- uncovered (111) face of aluminum, band of the symmetric C-H stretch of CH3 bonded to Si (2 modes per cell) at the reacting site after the step SiMe3* → SiMe2* + Me* (earlier: SiMe3(NMe2) dissociates at its bond to NMe2), 1.1 nm² cell: r2SCAN+rVV10 (remark: not checked against measurements; the product may have lower forms) IR band intensity per simulation cell (electric field along the surface normal) 21 km/mol